DFT results

BN in F-43m, Si on B's site next to a vacancy of N, charge +1, spin 1/2, about Cs symmetry, nucleus: B with 4 N at 1.54 to 1.57 Å, 2.54 Å from the atom with the most spin, mean of 2 alike by HSE06 (remark: in a test radical the isotropic part was over 25% off the all-electron value) => principal ¹¹B hyperfine value (smallest in size) 4.46 MHz, principal ¹¹B hyperfine value (middle in size) 4.63 MHz, principal ¹¹B hyperfine value (largest in size) 7.17 MHz, core-polarization part of the isotropic ¹¹B hyperfine coupling 0.05 MHz
indium phosphide (InP), B atom occupying an In lattice site adjacent to interstitial H, charge 0, spin 1/2, about C3v symmetry, nucleus: B with 1 H at 1.27 Å and 3 P at 2.04 Å, part of the defect, 3.21 Å from the atom with the most spin by HSE06 (remark: this charge is never the stable one; in a test radical the isotropic part was over 25% off the all-electron value) => principal ¹¹B hyperfine value (smallest in size) 88.4 MHz, principal ¹¹B hyperfine value (middle in size) 88.4 MHz, principal ¹¹B hyperfine value (largest in size) 131 MHz, core-polarization part of the isotropic ¹¹B hyperfine coupling -16.2 MHz